compound	symmetry	method	result
Si5C	I-4m2	r²SCAN	mean atomic volume 16.5 Å³/atom
Sc2MoAl3	R-3m	r²SCAN	a 5.352 Å; lattice parameter c 13.09 Å; calculated density 4.093 g/cc; average nearest-neighbor distance 2.810 Å; mean nearest-neighbour (NN) distance of aluminum for a coordination number of 6 2.675 Å
BeCdSi2As4	I-4	GGA-PBEsol	formation enthalpy -0.12 eV/atom
AuIn4	Ccce	PET-OMat-S (machine-learned potential)	Debye temperature derived from elastic moduli 99.36 K